First-principles data

Rb2CuHgF6 (I4/mmm) / r2SCAN shifted to the HSE06 gap / RI at 589 nm (polarization ⊥ c) 1.62 / real part of the refractive index for E ∥ c at 589 nm 1.70
RbPaV2O8 (P-3m1) / r2SCAN shifted to the HSE06 gap / RI at 589 nm (polarization ⊥ c) 1.89 / real part of the refractive index for E ∥ c at 589 nm 1.96
RbNaGa2H8 (R-3) / r2SCAN shifted to the HSE06 gap / RI at 589 nm (polarization ⊥ c) 1.66 / real part of the refractive index for E ∥ c at 589 nm 1.65
CrSn(PO4)2 (P21/m) / r2SCAN+U shifted to the HSE06 gap / refractive index at 589 nm at 30° to the c axis 1.74 / refractive index n at 28° from [100] (λ = 589 nm) 1.79 / refractive index along the b axis at 589 nm 1.82